Simulation summary

compound & symmetry & functional & direct absorption edge (α = 1 μm⁻¹) [eV] & calculated blueshift of the absorption onset from the bandgap [eV] & direct absorption edge (α = 10 μm⁻¹) [eV] & direct optical absorption coefficient α at λ = 589 nm [per μm] & photovoltaic efficiency limit of a 0.5 μm film from direct optical transitions [%] \\
\hline
Cs2ReCl4F2 & C2/m & r2SCAN+rVV10 shifted to the HSE06 gap & 3.09 & 0.09 & 3.50 & 0.00 & 1.7 \\
CsNpVBr6 & P312 & r2SCAN+U+rVV10 shifted to the HSE06 gap & 4.42 & 0.67 & 4.99 & 0.00 & 0.0 \\
O4PoPu & I4_1/amd, #141 & r2SCAN shifted to the HSE06 gap & 2.78 & 0.03 & 4.20 & 0.00 & 5.8 \\
CdCl4K2 & Pbam, #55 & r2SCAN+rVV10 shifted to the HSE06 gap & 5.42 & 0.36 & 5.98 & 0.00 & 0.0 \\
Ba3Pb(SO4)4 & Pm & r2SCAN shifted to the HSE06 gap & 6.60 & 0.02 & 6.98 & 0.00 & 0.0 \\
C6H9N3S & P-1, #2 & r2SCAN+rVV10 shifted to the HSE06 gap & 4.02 & 0.28 & 4.17 & 0.00 & 0.1 \\
β-RbMnCl3·2H2O & - & r2SCAN+U shifted to the HSE06 gap & 5.82 & 0.51 & 6.70 & 0.00 & 0.0 \\
K3GaSe3 & P21/c & r2SCAN+rVV10 shifted to the HSE06 gap & 3.40 & 0.14 & 3.82 & 0.00 & 1.6 \\
Tutton salt Cs2Mn(SeO4)2·6H2O & - & r2SCAN+U shifted to the HSE06 gap & 6.78 & 2.44 & 7.27 & 0.00 & 0.0 \\
C2H8Cl2MnN4O2 & Iba2, #45 & r2SCAN+rVV10 shifted to the HSE06 gap & 5.73 & 0.06 & 7.37 & 0.00 & 0.0 \\
Br2Cl4Cs2Pa & C2/m, #12 & r2SCAN+rVV10 shifted to the HSE06 gap & 4.59 & 1.25 & 6.32 & 0.00 & 0.1 \\
Mg3O8Ta2 & Cmce, #64 & r2SCAN shifted to the HSE06 gap & 6.73 & 0.43 & 6.95 & 0.00 & 0.0 \\
Cl6NaRb2Tl & P2_1/c, #14 & r2SCAN+rVV10 shifted to the HSE06 gap & 3.68 & 0.20 & 3.98 & 0.00 & 0.6 \\
CdF6Te & R-3, #148 & r2SCAN shifted to the HSE06 gap & 5.02 & 0.47 & 5.05 & 0.00 & 0.0 \\
H4K3Na & Cmmm, #65 & r2SCAN shifted to the HSE06 gap & 4.23 & 0.17 & 4.53 & 0.00 & 0.0 \\
C10H10AgF6N4PS & P21212 & r2SCAN+rVV10 shifted to the HSE06 gap & 4.05 & 0.03 & 4.31 & 0.00 & 0.0 \\